DFT results

Task: estimate the r²SCAN result for LaSb (space group P6₃/mmc, hexagonal).
Answer: density of states N(E) averaged over approximately EF ± 0.2 eV 0.094 states/eV per atom and ΔE relative to P4/mmm -175.9 meV per atom

Task: estimate the PBEsol result for CdO (space group P4₂/mmc, tetragonal).
Answer: density of states N(E) averaged over approximately EF ± 0.2 eV 0.128 states/eV per atom